La4PtTe2S (P2/m) by r2SCAN+rVV10 -> interband imaginary permittivity ε″ at 3 eV 7.0, interband imaginary permittivity ε″ at 5 eV 7.9
Sr3AlSi3 (C2/m) by DFT (r2SCAN) -> interband imaginary permittivity ε″ at 0.5 eV 17, interband imaginary permittivity ε″ at 0.75 eV 24, interband imaginary permittivity ε″ at 1 eV 15, interband imaginary permittivity ε″ at 1.25 eV 12, interband imaginary permittivity ε″ at 1.5 eV 12, interband imaginary permittivity ε″ at 2 eV 15
YAuIn5 (P4/mmm) by DFT (r2SCAN) -> interband imaginary permittivity ε″ at 0.5 eV 96, interband imaginary permittivity ε″ at 0.75 eV 64, interband imaginary permittivity ε″ at 1 eV 40, interband imaginary permittivity ε″ at 1.25 eV 34, interband imaginary permittivity ε″ at 1.5 eV 27, interband imaginary permittivity ε″ at 2 eV 26
D03 Fe3Ga by DFT (r2SCAN) -> interband imaginary permittivity ε″ at 3 eV 13, interband imaginary permittivity ε″ at 5 eV 6.0
ScNbZn4 (F-43m) by DFT (r2SCAN) -> interband imaginary permittivity ε″ at 3 eV 16, interband imaginary permittivity ε″ at 5 eV 7.9
Ni2RhCu (P4/mmm) by DFT (r2SCAN) -> interband imaginary permittivity ε″ at 0.5 eV 99, interband imaginary permittivity ε″ at 0.75 eV 79, interband imaginary permittivity ε″ at 1 eV 61, interband imaginary permittivity ε″ at 1.25 eV 45, interband imaginary permittivity ε″ at 1.5 eV 37, interband imaginary permittivity ε″ at 2 eV 22
Rh2PdIn3 (P4/mmm) by DFT (r2SCAN) -> interband imaginary permittivity ε″ at 3 eV 9.4, interband imaginary permittivity ε″ at 5 eV 9.0
Y6BiP2S3 (C2/m) by DFT (r2SCAN) -> interband imaginary permittivity ε″ at 3 eV 6.3, interband imaginary permittivity ε″ at 5 eV 7.3
CaIrAl (Pbcm) by DFT (r2SCAN) -> interband imaginary permittivity ε″ at 3 eV 10, interband imaginary permittivity ε″ at 5 eV 4.6
DyCuSn (P63/mmc) by DFT (r2SCAN) -> interband imaginary permittivity ε″ at 3 eV 9.1, interband imaginary permittivity ε″ at 5 eV 9.8
cuprous sulfide (P21) by DFT (r2SCAN) -> interband imaginary permittivity ε″ at 0.5 eV 6.6, interband imaginary permittivity ε″ at 0.75 eV 5.3, interband imaginary permittivity ε″ at 1 eV 5.2, interband imaginary permittivity ε″ at 1.25 eV 5.9, interband imaginary permittivity ε″ at 1.5 eV 5.8, interband imaginary permittivity ε″ at 2 eV 7.1
RuRh6Ga (P4/mmm) by DFT (r2SCAN) -> interband imaginary permittivity ε″ at 3 eV 19, interband imaginary permittivity ε″ at 5 eV 5.7
Y3MgIn2 (P4/mmm) by DFT (r2SCAN) -> interband imaginary permittivity ε″ at 0.5 eV 16, interband imaginary permittivity ε″ at 0.75 eV 11, interband imaginary permittivity ε″ at 1 eV 26, interband imaginary permittivity ε″ at 1.25 eV 39, interband imaginary permittivity ε″ at 1.5 eV 34, interband imaginary permittivity ε″ at 2 eV 22
Pd8Au2Ge (C2/m) by DFT (r2SCAN) -> interband imaginary permittivity ε″ at 0.5 eV 125, interband imaginary permittivity ε″ at 0.75 eV 70, interband imaginary permittivity ε″ at 1 eV 51, interband imaginary permittivity ε″ at 1.25 eV 39, interband imaginary permittivity ε″ at 1.5 eV 29, interband imaginary permittivity ε″ at 2 eV 19
La2Nb3Si4 (P21/c) by DFT (r2SCAN) -> interband imaginary permittivity ε″ at 0.5 eV 47, interband imaginary permittivity ε″ at 0.75 eV 41, interband imaginary permittivity ε″ at 1 eV 33, interband imaginary permittivity ε″ at 1.25 eV 27, interband imaginary permittivity ε″ at 1.5 eV 25, interband imaginary permittivity ε″ at 2 eV 19
Sr2CuGe2Si (Fmmm) by DFT (r2SCAN) -> interband imaginary permittivity ε″ at 3 eV 12, interband imaginary permittivity ε″ at 5 eV 7.5
Ag5HgSbO6 (P-31c) by DFT (r2SCAN) -> interband imaginary permittivity ε″ at 3 eV 3.7, interband imaginary permittivity ε″ at 5 eV 4.3
K2Sc2Bi2S (I4/mmm) by r2SCAN+rVV10 -> interband imaginary permittivity ε″ at 3 eV 8.2, interband imaginary permittivity ε″ at 5 eV 4.5
YScCo2Ge2 (P-3m1) by DFT (r2SCAN) -> interband imaginary permittivity ε″ at 0.5 eV 26, interband imaginary permittivity ε″ at 0.75 eV 22, interband imaginary permittivity ε″ at 1 eV 19, interband imaginary permittivity ε″ at 1.25 eV 16, interband imaginary permittivity ε″ at 1.5 eV 16, interband imaginary permittivity ε″ at 2 eV 14
Sr3Ni6Sb4As2 (Immm) by DFT (r2SCAN) -> interband imaginary permittivity ε″ at 3 eV 8.3, interband imaginary permittivity ε″ at 5 eV 7.2
MnFe7 (Im-3m) by DFT (r2SCAN) -> interband imaginary permittivity ε″ at 0.5 eV 63, interband imaginary permittivity ε″ at 0.75 eV 21, interband imaginary permittivity ε″ at 1 eV 13, interband imaginary permittivity ε″ at 1.25 eV 13, interband imaginary permittivity ε″ at 1.5 eV 14, interband imaginary permittivity ε″ at 2 eV 15
Hf2Ru3Sn (P4/mmm) by DFT (r2SCAN) -> interband imaginary permittivity ε″ at 0.5 eV 19, interband imaginary permittivity ε″ at 0.75 eV 19, interband imaginary permittivity ε″ at 1 eV 23, interband imaginary permittivity ε″ at 1.25 eV 25, interband imaginary permittivity ε″ at 1.5 eV 24, interband imaginary permittivity ε″ at 2 eV 18
Ti3Rh4Ga (Pmma) by DFT (r2SCAN) -> interband imaginary permittivity ε″ at 3 eV 24, interband imaginary permittivity ε″ at 5 eV 12
ScPtIn (P-62m) by DFT (r2SCAN) -> interband imaginary permittivity ε″ at 3 eV 13, interband imaginary permittivity ε″ at 5 eV 9.4